Computed values

crystal, symmetry, case, method, average lateral strain [%]
Mn3CoFe6Ni6, I4mm, -1.5% uniaxial strain along [001], GGA-PBEsol, 0.386
Sr₆IrO, No. 162, uniaxial strain ε = +0.8% along [0001], r²SCAN, -0.134
γ-InSe, -, uniaxial strain ε = +1% along [11̄00], HSE06+D3, -0.333
rhombohedral graphite (C), No. 166, uniaxial strain ε = +2% along [0001], r2SCAN+rVV10, 0.007